* the gas-phase insertion RhCl(PF3)2 + SiF2 → Rh(SiClF2)(PF3)2: PW6B95-D3(BJ)//ωB97X-D3(BJ) (remark: the same calculation in ωB97M-V missed its lab check on transition metals' reaction enthalpies; the bond is only partly broken in the product) reaction enthalpy ΔH$_r$ (298 K) -216.8 kJ/mol
* TiO$_2$ (rutile), (100) film strained 50% of the way to the lattice of RhO2, space group Pnn2, the ideal rutile cell's axes: PBEsol (remark: not checked against measurements; functionals disagree on whether it's polar; the cell is polar, so this may be a frozen ferroelectric's response; undoped rutile TiO2 comes out much too soft) polarization estimated from nominal ionic charges 21.6 μC cm⁻²
* reaction Ta((CH3)3CN)(N(CH3)2)3* → Ta((CH3)3CN)(N(CH3)2)2* + N(CH3)2* on Al-terminated Al3Ta(110): RPBE//rev-vdW-DF2 (remark: this method puts whole depositions too far uphill) reaction energy with each species adsorbed separately -1.12 eV
* the reaction CH3CH2CH2CH3* → CH3CH2CH2CH2* + H* on Rh(111): harmonic transition-state theory on RPBE//rev-vdW-DF2 (remark: the reactant is unbound in this method, so this means little) log10 of the forward rate coefficient in s⁻¹ at 200 °C 4.6, log10 of the forward rate coefficient in s⁻¹ at 300 °C 6.0, log10 of the forward rate coefficient in s⁻¹ at 400 °C 6.9
* hydroxylated α-Al2O3(0001), with 15.3 bridging OH per nm², surface O atom (bonded to H and Al, and to Nb of the adsorbate; donating 2 H bonds to O; 0.4 Å above the adsorbate-free surface's top heavy atom) beside intact adsorbed NbF5, coverage 0.73 per nm²: HSE06 ΔSCF on r²SCAN+rVV10 geometries (remark: its lab check passed, but had no case like this; a bond of the surface opens) O 1s XPS binding energy referred to the vacuum level of the surface before adsorption and calibrated to a single measured peak 536.37 eV, O 1s relative binding energy (substrate line set to zero) 2.21 eV
* Cl-covered Si(001)-2×1, reaction GeH2(g) + Cl* → GeH2Cl* (insertion in a surface bond) at a surface Si atom, 2.36 nm² cell: transition-state theory on RPBE//r²SCAN+rVV10 (remark: not checked against measurements) log rate (base 10, s⁻¹ per free site) with the gas at 1 Torr as the initial state, at 400 °C -1.8, log rate (base 10, s⁻¹ per free site) with the gas at 1 Torr as the initial state, at 600 °C -1.0, log rate (base 10, s⁻¹ per free site) with the gas at 1 Torr as the initial state, at 800 °C -0.4, log rate (base 10, s⁻¹ per free site) with the gas at 1 Torr as the initial state, at 1000 °C 0.0
* bare Co(0001), O atom (in ClMoO2; bonded to Mo, and to 3 Co of the surface) of reacted MoO2Cl2 (split into ClMoO2 (on Co) and Cl (on Co)), coverage 1.19 per nm²: r²SCAN ΔSCF on r²SCAN+rVV10 geometries (remark: not checked against measurements; other products may be lower) O 1s core-level shift (CLS) from O bound to Mo in gas-phase MoO$_2$Cl$_2$ after conversion to the vacuum scale by adding the adsorbate-free surface's work function -2.95 eV, O 1s CLS in the initial-state approximation, relative to O bonded to Mo in gas-phase MoO$_2$Cl$_2$, after addition of the adsorbate-free slab's work function 0.03 eV, O 1s BE shift due to final-state effects, referenced to O bound to Mo in MoO$_2$Cl$_2$ vapor (WF of the adsorbate-free surface added to the BE) -2.98 eV
* one added water molecule (whole or as two hydroxyls) in amorphous In-Zn oxide (In:Zn = 1:3), mean over sites next to voids: DD-PBE0 (remark: a learned potential made the glass; not checked against measurements, and a related check on crystals missed; the sites that gave a value needn't be typical) relative energy of the two-OH form (intact molecule taken as zero) -0.43 eV
* amorphous InGaZnO$_4$, O atom (bonded to 2 In and 1 Ga; 2.81 Å from the defect) at an O vacancy holding one H (charge +1; as H on metal; the missing O was bonded to 3 In and 1 Ga; nearest metals In at 1.9 Å, In at 2.1 Å, Ga at 2.4 Å, In at 2.4 Å and Ga at 3.3 Å): HSE06 on r²SCAN geometries (remark: such values missed their lab check; a learned potential made the glass; includes a lasting rearrangement of the glass) ¹⁷O quadrupole coupling C_Q (eQV_zz/h) 5.44 MHz
* gas-phase reaction BCl2(OEt) → BHCl2 + MeCHO: transition-state theory on PBE0-D3(BJ) (remark: not checked against measurements) common logarithm of the unimolecular rate coefficient in the high-pressure limit (s⁻¹), 200 °C -12.5, common logarithm of the unimolecular rate coefficient in the high-pressure limit (s⁻¹), 300 °C -8.0, common logarithm of the unimolecular rate coefficient in the high-pressure limit (s⁻¹), 400 °C -4.8
* S substituting for Si at the Σ5 (210)[001] symmetric tilt grain boundary in fluorite NiSi2, substituting on the most open Si site, one solute atom per 1.30 nm²: r2SCAN (remark: not checked against measurements) solute segregation energy, referenced to a substitutional site in bulk NiSi$_2$ (negative values favour segregation) -1.06 eV
* porous organosilicate glass (SiCOH) with two methyl groups to three Si (modelled as Si27C18O45H54), reaction Si-O + NH3 → Si-NH2 + H-O of one molecule with one Si-O bond, at one 1.64 Å bond picked for a low transition state, with the attacked Si bonded to 3 O and 1 C, and the leaving O to 2 Si at an angle of 128° to the bond: PBE0-D3(BJ) on r²SCAN+rVV10 geometries (remark: the same calculation in r2SCAN+rVV10 missed its lab check on reaction energies; the glass is a bond-switching model) ΔE$_{rxn}$ (vs. free molecule + empty glass, negative = favourable) 0.12 eV
* trivalent Si center back-bonded to two Si atoms and one O atom near the Si(001)/HfO$_2$ interface, 0.6 Å into the Si from interface 2, the lower (001) face of Si against HfO2, total charge 0, reaction: Si-H + H′2 → Si-H′ + HH′: r²SCAN+rVV10 (remark: one path at one site in one model; the same calculation in HSE06 missed its lab check) energy at the top of the reaction barrier, taking the isolated uncharged passivated site plus H$_2$ in vacuum as zero 2.05 eV
* polar orthorhombic (Pca21) Hf0.5Zr0.5O2 with Sc on 6.25% of the cation sites and compensating vacancies on 1.56% of the O sites, (111) film at -3% biaxial strain, one quasi-random Hf15Zr15Sc2O63 cell, single domain, axis 1 the long one and 3 along the polarization as counted from fluorite: r2SCAN (remark: not checked against measurements) piezoelectric tensor component e$_{33}$ -1.78 C m⁻², piezoelectric tensor component e$_{31}$ -0.75 C m⁻², piezoelectric tensor component e$_{32}$ -1.72 C m⁻², piezoelectric tensor component e$_{15}$ -0.06 C m⁻², piezoelectric tensor component e$_{24}$ 0.79 C m⁻²
* gas-phase ion-pair formation e⁻ + Si(NMe2)3(NEtMe) → Si(NMe2)2(NEtMe)⁺ + NMe2⁻ + e⁻: B2GP-PLYP-D3(BJ)//ωB97X-D3(BJ) (remark: not checked against measurements) thermodynamic threshold (T = 0 K) 8.52 eV
* clean (110) facet of Mo, Mo(CO)6 adsorbed on a full inhibitor layer of pivalic acid (bound by tBuCOOH → C5H9O* + O* + ½ H2; 2.6 per nm²), 1.54 nm² supercell: rev-vdW-DF2//r²SCAN+rVV10 (remark: not checked against measurements) E$_{ads}$ of the molecule (negative = bound) -0.31 eV
* gas-phase dissociation tBu-dad → (CH3)3CNCH + (CH3)3CNCH, parent molecule: 1,4-di-tert-butyl-1,4-diazabutadiene: ωB97M-V//ωB97X-D3(BJ) (remark: not checked against measurements) ΔE$_{diss}$(0 K) 3.80 eV
* boron–cesium neutral-atom pair in isolation, lowest unrestricted SCF solution located: scalar-relativistic r²SCAN (remark: the basis may hold a barely bound electron too tightly) N$_α$ − N$_β$ at R = 0.15 Å 0.00, N$_α$ − N$_β$ at R = 0.45 Å 2
* MgCp2 adsorbed on hydroxylated monoclinic ZrO2(-111), with 4.5 bridging OH per nm², undissociated, 0.75 molecules/nm²: r²SCAN+rVV10 (remark: partly dissociated, with a bond stretched by over 18%; a bond of the surface opens) net atoms-in-molecules (Bader) charge on the adsorbate 0.16 e, adsorption-induced vacuum level shift 0.56 eV
* bixbyite In2O3 (Ia-3), Re on In's site, on the 24d site with 6 O neighbours at a mean 2.19 Å: r²SCAN with HSE06 band edges (remark: a lower state may be missing; a further charge may be stable) maximum stable charge state, q$_{max}$ 4 e, lowest stable charge state 1 e
* TiSi$_2$ (Fddd), free-standing [010] NW (diameter 0.44 nm), a < b < c setting, 9 atoms per wire unit cell, composition Ti$_3$Si$_6$: r2SCAN fraction of bulk bonds broken in the ideal cut (bond cutoff 3.06 Å) 53 %, undercoordinated atom fraction (as cut, before relaxation) 100 %
* gas-phase reaction TiCp2Me2 + H2O → TiCp2Me(OH) + CH4: ωB97M-V//PBE0-D3(BJ) (remark: not checked against measurements) ΔrH(298 K) -134.0 kJ/mol, Gibbs free energy change of the reaction at 298 K and 1 bar -131 kJ/mol, Gibbs free energy change of the reaction at 500 K and 1 bar -129 kJ/mol, Gibbs free energy change of the reaction at 700 K and 1 bar -127 kJ/mol
* La3Os (Pnma), r2SCAN structure, axes c < a < b: PBEsol + Boltzmann transport with a constant mean free path (remark: the same calculation in r2SCAN missed its lab check) n$_H$(295 K) from the magnitude of the mean Hall coefficient 1.03 ×10²² cm⁻³, μ$_H$(295 K) per nm of mean free path 1.99 cm²/Vs
* gas-phase dissociative electron attachment e⁻ + nPrCOOH → CH2C(O)OH + C2H5⁻, parent molecule: butyric acid: B2GP-PLYP-D3(BJ)//ωB97X-D3(BJ) (remark: not checked against measurements) thermodynamic threshold (T = 0 K) 3.86 eV